Simulation summary

## 4-layer stack of H-MoTe2 in AbA BcB AbA BcB stacking, sites lettered from the bottom, anions in capitals
optB86b-vdW results
remark: not checked against measurements
lattice constant (fixed at the lone layer's): 3.518 Å
interlayer binding energy (per interface): 24.87 meV/Å²
electrostatic potential step (vacuum above minus below): -56.8 mV
out-of-plane 2D polarization (positive upward): -0.503 pC/m

## 4-layer stack of BN in Ab Ba Ac Ca stacking, sites lettered from the bottom, anions in capitals
rev-vdW-DF2 results
remark: not checked against measurements
lattice constant (fixed at the lone layer's): 2.509 Å
interlayer binding energy (per interface): 21.04 meV/Å²
electrostatic potential step (vacuum above minus below): 142.6 mV
out-of-plane 2D polarization (positive upward): 1.263 pC/m

## R-stacked bilayer MoS2 sliding from the AbA BcB to the AbA CaC configuration, at -4% biaxial strain, sites lettered from the bottom, anions in capitals
r²SCAN+rVV10 results
remark: not checked against measurements
lattice constant (fixed at the lone layer's with this strain): 3.044 Å
change in the electrostatic potential step (vacuum above minus below): 82.8 mV
switchable 2D polarization (half the magnitude of the change in the vertical dipole per area): 0.366 pC/m
interlayer binding energy: 22.57 meV/Å²
sliding barrier: 12.14 meV per unit cell
sliding barrier per area: 1.512 meV/Å²

## vertical heterostructure of two MoSe2 layers beneath one WSe2 layer, arranged AbA CaC AcA from the bottom up, sites lettered from the bottom, anions in capitals, strained to a common lattice
rev-vdW-DF2 results
remark: not checked against measurements
lattice constant: 3.296 Å
interlayer binding energy (per interface): 22.82 meV/Å²
electrostatic potential step (vacuum above minus below): 94.9 mV
out-of-plane 2D polarization (positive upward): 0.840 pC/m

## WS2 multilayer with 3 layers ordered AbA, BaB, AbA from bottom to top, sites lettered from the bottom, anions in capitals
DFT (LDA) results
remark: not checked against measurements
lattice constant (fixed at the lone layer's): 3.131 Å
electrostatic potential step (vacuum above minus below): 0.0 mV
out-of-plane 2D polarization (positive upward): 0.000 pC/m

## 2L-SnS2 (antiparallel, AbC AcB → AbC BaC sliding), at -2% biaxial strain, sites lettered from the bottom, anions in capitals
r²SCAN+rVV10 results
remark: not checked against measurements
lattice constant (fixed at the lone layer's with this strain): 3.582 Å
change in the electrostatic potential step (vacuum above minus below): -4.2 mV
switchable 2D polarization (half the magnitude of the change in the vertical dipole per area): 0.019 pC/m
interlayer binding energy: 15.77 meV/Å²
sliding barrier: 14.45 meV per unit cell
sliding barrier per area: 1.300 meV/Å²

## 7-layer MoSe2 with AbA BcB CaC AbA BcB CaC AbA stacking, sites lettered from the bottom, anions in capitals
rev-vdW-DF2 results
remark: not checked against measurements
lattice constant (fixed at the lone layer's): 3.294 Å
interlayer binding energy (per interface): 22.61 meV/Å²
electrostatic potential step (vacuum above minus below): -330.2 mV
out-of-plane 2D polarization (positive upward): -2.924 pC/m

## parallel two-layer InSe with the top layer sliding from BccB to CaaC over an AbbA bottom layer, at +2% biaxial strain, sites lettered from the bottom, anions in capitals
rev-vdW-DF2 results
remark: not checked against measurements
lattice constant (fixed at the lone layer's with this strain): 4.115 Å
change in the electrostatic potential step (vacuum above minus below): -6.9 mV
switchable 2D polarization (half the magnitude of the change in the vertical dipole per area): 0.031 pC/m
2D elastic constant C11 of one layer: 45.7 N/m
2D elastic constant C12 of one layer: 10.5 N/m

## stack of α-In2Se3 (fourfold side down), α-In2Se3 (fourfold side down) and α-In2Se3 (fourfold side up) (bottom to top) in AbBcA BcCaB CbAaC stacking, sites lettered from the bottom, anions in capitals
DFT (LDA) results
remark: not checked against measurements
lattice constant (fixed at the lone layer's): 3.982 Å

## parallel bilayer of WS2 on MoS2 sliding from AbA BcB to AbA CaC stacking, sites lettered from the bottom, anions in capitals, strained to a common lattice
r²SCAN+rVV10 results
remark: not checked against measurements
lattice constant: 3.172 Å
biaxial strain of the MoS2 layer: 0.03 %
biaxial strain of the WS2 layer: -0.03 %
change in the electrostatic potential step (vacuum above minus below): 107.7 mV
switchable 2D polarization (half the magnitude of the change in the vertical dipole per area): 0.477 pC/m
interlayer binding energy (in AbA CaC stacking): 21.55 meV/Å²

## an 8-layer stack of WSe2 in AbA BcB CaC AbA BcB CaC AbA BcB stacking, sites lettered from the bottom, anions in capitals
DFT (LDA) results
remark: not checked against measurements
lattice constant (fixed at the lone layer's): 3.252 Å
electrostatic potential step (vacuum above minus below): -461.3 mV
out-of-plane 2D polarization (positive upward): -4.084 pC/m

## antiparallel bilayer of GaS on H-MoTe2 sliding from AbA BaaB to AbA CbbC stacking, sites lettered from the bottom, anions in capitals, strained to a common lattice
optB86b-vdW results
remark: not checked against measurements
lattice constant: 3.555 Å
change in the electrostatic potential step (vacuum above minus below): 5.6 mV
switchable 2D polarization (half the magnitude of the change in the vertical dipole per area): 0.025 pC/m

## 3-layer stack of MoSi2N4 in AbBcBbA BaAcAaB AbBcBbA stacking, sites lettered from the bottom, anions in capitals
DFT (LDA) results
remark: not checked against measurements
lattice constant (fixed at the lone layer's): 2.878 Å
electrostatic potential step (vacuum above minus below): 0.0 mV
out-of-plane 2D polarization (positive upward): 0.000 pC/m

## a bilayer of WSSe (Se-W-S from the bottom) on WSe2 sliding from AbA BcB to AbA CaC stacking, sites lettered from the bottom, anions in capitals, strained to a common lattice
DFT (LDA) results
remark: not checked against measurements
lattice constant: 3.220 Å
change in the electrostatic potential step (vacuum above minus below): 115.4 mV
switchable 2D polarization (half the magnitude of the change in the vertical dipole per area): 0.511 pC/m
sliding barrier (out of AbA CaC stacking): 17.53 meV per unit cell
sliding barrier per area (out of AbA CaC stacking): 1.953 meV/Å²
sliding barrier (out of AbA BcB stacking): 17.05 meV per unit cell

## In2S3 monolayer (α-In2Se3 prototype), at +1% biaxial strain, relaxed from a polar start, fourfold metal below and sixfold above
r²SCAN+rVV10 results
remark: not checked against measurements
lattice constant: 3.908 Å
thickness between its outer atomic planes: 6.31 Å
height of the middle anion above the metals' mean: 0.383 Å
out-of-plane 2D polarization (positive upward): -14.35 pC/m
electrostatic potential step (vacuum above minus below): -1.621 V
mean in-plane 2D stress (positive if tensile): 1.16 N/m

## 2L-ZrSe2 (antiparallel, AbC AcB → AbC BaC sliding), at -2% biaxial strain, sites lettered from the bottom, anions in capitals
r²SCAN+rVV10 results
remark: not checked against measurements
lattice constant (fixed at the lone layer's with this strain): 3.716 Å
change in the electrostatic potential step (vacuum above minus below): -155.8 mV
switchable 2D polarization (half the magnitude of the change in the vertical dipole per area): 0.690 pC/m
interlayer binding energy: 17.38 meV/Å²
sliding barrier: 12.59 meV per unit cell
sliding barrier per area: 1.053 meV/Å²